Calculated properties

crystal; symmetry; case; functional; result
triclinic bismuth tantalate; -; Bi-site Cr (site 1 of 2), 1 in 4; PBEsol+U; net spin magnetic moment per cell 3 μ_B
bis(hydrazine)manganese(II) chloride; C2/m; neutral Cl vacancy defect, 45-atom cell; DFT-r2SCAN; "net spin magnetic moment per cell 14 μ_B; highest spin moment of any atom 4.441 μ_B"
α-SrGeP₂O₈; -; P-site Si, 1 in 8; r²SCAN+D3(BJ); "net spin magnetic moment per cell 1 μ_B; highest spin moment of any atom 0.544 μ_B"
monoclinic Ga2S3; Cc; Ta substituting for Ga (site 2 of 2), 1 in 12; mBEEF; "net spin magnetic moment per cell 2 μ_B; highest spin moment of any atom 1.165 μ_B"